Calculated properties

GaTlSSe (space group P3m1), +2.25% uniaxial strain along [1-100]; HSE06+D3; lattice parameter along the a axis: 3.891 Å; lattice parameter c: 8.187 Å; ρ: 6.046 g cm⁻³; average nearest-neighbor distance: 2.518 Å; shortest Se–neighbor distance in the first coordination shell: 2.654 Å; largest Se–ligand distance in the first coordination shell: 2.661 Å
Ni₃CoSe₂S₂ (space group Cmm2); GGA-PBEsol; lattice parameter along the a axis: 7.133 Å; b: 7.346 Å; lattice parameter c: 5.107 Å; ρ: 5.673 g cm⁻³; average nearest-neighbor distance: 2.193 Å